DFT results

[PBEsol] GeScBiTe4 (space group I-4m2, no. 119): frequency of the highest optical mode at Γ in the computed cell = 218.5 cm-1
[PBEsol] RhPt (space group R-3m, no. 166), Ni_Pt, 12.5% Ni: unit-cell parameter a = 2.713 Å, unit-cell parameter c = 13.20 Å, mean distance between the dopant and its 12 nearest neighbours = 2.687 Å, relative change in volume per atom = -1.794 %